Computed values

intermetallic Mn₂Au₆Al (P4₂/mnm) by r2SCAN → EFG asymmetry (Mn) 0.40
cadmium selenide CdSe (P6₃mc) by r²SCAN+rVV10 and r²SCAN → effective mass of the hole polaron 1.3 mₑ
F₄O₂OsTl₂ (C2/m), 189Os Mössbauer effect by r2SCAN → δ(Os) relative to the ¹⁸⁹Ir source -0.19 mm/s, Os quadrupole coupling constant -33.77 mm/s, electric field gradient V_zz at Os -47.4 ×10²¹ V/m², EFG asymmetry (Os) 0.02
intermetallic TiPt₂Au (Pmmn), 197Au Mössbauer effect by r2SCAN → ΔE_Q(Au) 1.64 mm/s, electric field gradient V_zz at Au 15.3 ×10²¹ V/m², EFG asymmetry (Au) 0.31